Calculated properties

| compound | symmetry | theory | largest atomic spin magnetic moment [μ_B] |
|---|---|---|---|
| CoTi$_{2}$O$_{4}$ | Fd$\bar{3}$m | PBE+U | 2.540 |
| RbMnTlF$_{6}$ | Imma | DFT (r2SCAN) | 4.520 |